DFT results

Within r2SCAN+SOC, the Sn3Au3Sr(001) surface (space group Pmmn) (film thickness 9.5 Å) (remark: doubtful) is found to have an electronic density of states near the Fermi level (within about 0.2 eV) of 0.313 states/eV per atom.